Simulation summary

According to hybrid DFT (HSE06), tetragonal ordered ZnSe0.5S0.25Te0.25 (I-42m) (remark: doubtful: it includes the strain energy of another functional's geometry) has an energy relative to the composition-weighted average of Zn4Se3Te and Zn4S3Te in their I-42m forms of -2.052 meV/atom.